First-principles data

SevenNet-l3i5+D3(BJ) (machine-learned potential) run on Cd5Be2Se2Te5 in R3m, rhombohedral finished: heat of formation = -0.3 eV per atom
DFT-r2SCAN run on Ti2W5 in C2/m, monoclinic finished: electronic density of states near the Fermi level (within about 0.2 eV) = 0.771 states/eV per atom
DFT-PBEsol run on TiSSe4O12 in P-1, triclinic finished: conduction-band effective mass = 0.99 m_0
r2SCAN+rVV10 run on Al2Se5 in C2/m, monoclinic, under an applied pressure of 1.5 GPa finished: cell volume per atom = 24 A^3/atom